* Sr3B6O11F2 [P21, No. 4], F monovacancy (VF), site 2a: 0.34 0.44 0.9: HSE06 hybrid DFT (remark: further charges may be stable) transition level above valence band (+1/0) 5.16 eV, transition level below conduction band (+1/0) 2.09 eV, transition level above valence band (0/-1) 6.16 eV, transition level below conduction band (0/-1) 1.08 eV
* K2IrF6 (potassium hexafluoroiridate(IV)) [P-3m1, No. 164], (01-11) surface, top layer 2 F, then F, from the bulk band edges: r2SCAN meta-GGA electron affinity 5.94 eV
* cubic RbCdF3 [Pm-3m], (100) surface, ending in half a plane of RbF over CdF2: r2SCAN meta-GGA outer atoms move out from slab middle (Rb) -0.21 Å, outer atoms move out from slab middle (F) -0.05 Å
* Na3In(PO4)2 [C2/m], (001) surface, ending in half a plane of Na over O: r2SCAN meta-GGA tensile surface stress averaged over directions 0.3 N/m
* Ca5BaTe6 [C2/m, No. 12], Te monovacancy (VTe), 8j position, fractional coordinates 0.24, 0.33, 0.74, at the defect's most favourable allowed chemical potentials: r2SCAN+rVV10 with HSE06 band edges (remark: further charges may be stable) formation energy with Fermi level in mid gap -0.16 eV
* Pb0.633Ag0.367Se [Fm-3m, No. 225], configurationally random alloy: r2SCAN+rVV10 mean nearest neighbour distances (Pb–Se) 2.99 Å, mean nearest neighbour distances (Ag–Se) 2.86 Å
* Cu2CdGeSe3S [Cm], (110) surface, ending in half a plane of Cd over Se, from the bulk band edges: HSE06 hybrid DFT electron affinity 4.30 eV
* Cu3TaTe4 (copper tantalum telluride) [P-43m, No. 215], F at the Te position (FTe): r2SCAN+rVV10 with HSE06 band edges (remark: further charges may be stable) zero phonon line (hole capture at charge -1) 1.42 eV, relaxation energy (hole capture at charge -1) 0.04 eV, emission peak if radiative (hole capture at charge -1) 1.38 eV, emission width at 300 K (hole capture at charge -1) 0.10 eV
* PtMgLa2O6 [P21/c, No. 14], Pt antisite on the La site (PtLa): r2SCAN with HSE06 band edges transition level above valence band (-2/-3) 2.92 eV, transition level below conduction band (-2/-3) 0.98 eV
* PdSr4O6 [R-3c, No. 167], (10-11) surface, top layer Sr, then O, from the bulk band edges: HSE06 hybrid DFT ionization energy 5.10 eV
* karrooite (magnesium dititanate), F at the O position (FO), Wyck. 4c, x/a = 0, y/b = 0.78, z/c = 0.25: r2SCAN with HSE06 band edges (remark: further charges may be stable) unpaired electrons (charge +1) 0.00, unpaired electrons (charge 0) 1
* WNbBa2O6 [Fm-3m, No. 225], (110) surface, top layer half a plane of O, then Ba2NbWO2, from the bulk band edges: r2SCAN+U electron affinity 3.27 eV
* rhombohedral AlBiO3 [R3c, No. 161], Bi monovacancy (VBi), optimal growth conditions for forming the defect: r2SCAN with HSE06 band edges formation energy with Fermi level in mid gap 1.35 eV
* Zn3CdSe4 [P-43m, No. 215], Se monovacancy (VSe): r2SCAN with HSE06 band edges zero phonon line (electron capture at charge +1) 1.22 eV, relaxation energy (electron capture at charge +1) 1.11 eV, mean phonon energy (electron capture at charge +1) 11 meV, lower bound on the Huang Rhys factor (electron capture at charge +1) 103.5, classical barrier to nonradiative capture (electron capture at charge +1) 0.00 eV
* ZnCd3S4 [P-43m, No. 215], Cd monovacancy (VCd), optimal growth conditions for forming the defect: r2SCAN with HSE06 band edges (remark: further charges may be stable) formation energy with Fermi level at valence band top (charge +4) 1.04 eV, formation energy with Fermi level at valence band top (charge +3) 1.05 eV, formation energy with Fermi level at valence band top (charge +2) 1.02 eV, formation energy with Fermi level at valence band top (charge 0) 2.37 eV, formation energy with Fermi level at valence band top (charge -1) 3.28 eV, formation energy with Fermi level at valence band top (charge -2) 4.52 eV
* Ni7La2 [R-3m, No. 166], (0001) surface, top layer half a plane of Ni, then La: r2SCAN meta-GGA surface energy 1.12 J/m²